Computed values

Compound	Symmetry	Case	Functional	Electron-phonon coupling strength
zirconium monoboride	R-3m, #166	-	linear response in r²SCAN	0.21
BaZnIn	Pnma, #62	spin-orbit: if heavy	linear response in r²SCAN	0.80
Hf₃AlC	Cmcm, #63	-	linear response in r²SCAN	0.37
LuPdAl	P-62m, #189	-	linear response in r²SCAN	0.45
Ba5YO6	C2/m	-	linear response in r²SCAN	0.31
MnP-type palladium monogermanide	Pnma, #62	-	linear response in r²SCAN	0.317
Ho₃N₂	P-3m1, #164	-	linear response in r²SCAN	0.24
Nd5AsSe4	Immm	spin-orbit: if heavy	linear response in r²SCAN	0.57
Fe2P-type Pd₂Ge	-	-	linear response in r²SCAN	0.309
Al₃Se₂S₂	C2/m, #12	-	linear response in r²SCAN	0.44
Sc₄GeS₃	Cmmm, #65	spin-orbit: if heavy	linear response in r²SCAN	0.35
Er₂Ir₃Sn₅	Cmc2₁, #36	-	linear response in r²SCAN	0.40
YMg₂In₃	Cmmm, #65	-	linear response in r²SCAN	0.357
Co₃Al₃Si₄	Im-3m, #229	-	linear response in r²SCAN	0.31
MoRu7	P-6m2	-	linear response in r²SCAN	0.54
In₃Se₂S₂	C2/m, #12	-	linear response in PBEsol	0.46
BaPdGe₂	Cmcm, #63	-	linear response in r²SCAN	0.77
CaCu₆In₆	Immm, #71	-	linear response in r²SCAN	0.31
orthorhombic palladium monosilicide	-	-	linear response in r²SCAN	0.36
IrTe2	P-3m1	-	linear response in r²SCAN	0.92
CsSrHg₄	P6/mmm, #191	-	linear response in PBEsol	0.55
B2 RuGa	Pm-3m, #221	-	linear response in r²SCAN	0.50
LaAlGe₂	P-3m1, #164	-	linear response in r²SCAN	0.87
Ca₃Cu₃Ga₈	Immm, #71	-	linear response in r²SCAN	0.32
Ti₄SiC₂	Cmcm, #63	-	linear response in r²SCAN	0.31
Er₃Ni₂Ga₄	C2/m, #12	-	linear response in PBEsol	0.62
Sc₃MgRu₂	P4/mmm, #123	-	linear response in r²SCAN	0.24
Zr2Nb2C3	C2/m	-	linear response in PBEsol	0.26
Hf₃Nb₂B₆	Cmmm, #65	-	linear response in r²SCAN	0.28
LiSc₃Ru₂	P-3m1, #164	spin-orbit: if heavy	linear response in r²SCAN	0.26
Sc₄Mg₃Cu	P4/mmm, #123	-	linear response in PBEsol	0.41
Ba2Pt	R-3m	-	linear response in r²SCAN	0.129